{"compound": "silicon", "system": "boron interstitial defect (B_{i}), charge +1, C3v symmetry, local vibrational mode: the only one", "method": "r2SCAN meta-GGA", "harmonic wavenumber ν̃ [cm⁻¹]": 725, "ω_harm (64-site cell, 1 k-point) [cm⁻¹]": 732, "harmonic local-mode frequency with boron-10 substituted for the defect's boron-11 atom [cm⁻¹]": 755, "harmonic frequency with one ²⁸Si atom 2.02 Å from the defect's B replaced by ³⁰Si [cm⁻¹]": 723}